DFT results

Within LDA+SOC, the tin tungsten selenide SnW<sub>3</sub>Se<sub>8</sub> (P-3m1, no. 164) (remark: doubtful: it includes the strain energy of another functional's geometry) is found to have an energy relative to the composition-weighted average of SnSe<sub>2</sub> and WSe<sub>2</sub> in their P-3m1 forms of 134.6 meV/atom.